First-principles data

formula	space group	system	functional	remark	result
Ge-topped Si(001)-2×1 surface, otherwise H-passivated	-	band of the symmetric Ge-Si stretch of SiH2 bonded to two Ge (one mode per cell) at the reacting site before the step SiH2* → Si* + H2(g) (bridging the two atoms of one dimer (Ge and Ge)), simulation cell of 2.4 nm²	PBEsol	-	harmonic wavenumber 389 1/cm
bare Rh(111)	-	band of the symmetric Rh-C stretch of CH3 bonded to two Rh (one mode per cell) at the reacting site before the step Me* + H* → CH4 (earlier: CH4 dissociates at a bond to H), 1.0 nm² cell	r²SCAN+rVV10	such values missed their lab check in r2SCAN+rVV10	harmonic wavenumber 432 1/cm; harmonic wavenumber with deuterium substituted for hydrogen 407 1/cm
fluorinated rutile GeO2(110), with 5.6 terminal F and 5.6 bridging F per nm²	-	band of the symmetric Ge-F stretch of F bonded to two Ge (6 modes per cell), simulation cell of 1.1 nm²	PBEsol	such values missed their lab check in r2SCAN+rVV10	intensity-weighted mean harmonic frequency 519 1/cm
sapphire (Al2O3)	-	C_Al-Si_Al pair, charge -1, C1 symmetry, local vibrational mode: the 2nd highest of 5	PBEsol at r²SCAN's lattice	its lab check passed, but had no case like this	harmonic wavenumber 1037 1/cm
α-cristobalite SiO2(101) with a single-silanol density of 4.9 nm⁻²	-	band of the torsion of OH bonded to Si (one mode per cell) at the reacting site after the step Mg-O-H* + HfCl4 → Mg-O-HfCl3* + HCl (earlier: MgCp2 binds at O-H and loses Cp as CpH, then H2O replaces the grafted group's Cp with OH, releasing CpH), simulation cell of 1.6 nm²	rev-vdW-DF2	such values missed their lab check in r2SCAN+rVV10; the product may have lower forms; less sure, as it couples to atoms that were held	harmonic wavenumber 452 1/cm
monoclinic ZrO2	P21/c	Al on Zr's site next to C on O's site, charge +2, at a 3-fold site of O, C1 symmetry, local vibrational mode: the highest of 2, mainly a stretch of O-C	RPBE at r²SCAN's lattice	its lab check passed, but had no case like this	harmonic wavenumber 1181 1/cm
(0001) face of beta-Si3N4 carrying 6.0 NH2 sites and 6.0 NH sites per nm²	-	band of the rock of NH2 bonded to Si (mixed with the Si-N stretch of NH2 bonded to Si; motion of the slab's own bonds; the higher in wavenumber of 2 such; 5 modes per cell) at the reacting site before the step N-MoF5* + NH3 → N-MoF4(NH2)* + HF (earlier: MoF6 binds at N-H and loses F as HF; one surface proton had also moved), simulation cell of 1.5 nm²	rev-vdW-DF2	such values missed their lab check in r2SCAN+rVV10	intensity-weighted mean harmonic frequency 851 1/cm
bare amorphous InGaZnO4	-	band of the antisymmetric Zn-O stretch of O bonded to Al and two Zn (one mode per cell) at the reacting site after the step AlMe2* → AlMe* + Me* (earlier: AlMe3 monomer dissociates at its bond to Me), 1.2 nm² cell	rev-vdW-DF2	such values missed their lab check in r2SCAN+rVV10; one small patch, and a learned potential made the glass; the product may have lower forms	harmonic wavenumber 472 1/cm